{"compound": "a-Si2N2O whose surface holds 1.7 NH2, 3.4 OH and 3.4 NH per nm²", "system": "O atom (in O4Ru; bonded to Ru, and to Si of the surface; one of 2 alike) of reacted RuO4 (turned into H2NO4Ru (with NH2 from the slab, on Si)), areal coverage of 0.85 per square nanometer", "method": "r²SCAN on r²SCAN+rVV10 geometries", "remark": "one small patch, and a learned potential made the glass; the surface is metastable, as it has a lower form; other products may be lower", "peak-to-peak variation of the initial-state oxygen 1s shift among like atoms [eV]": 0.26}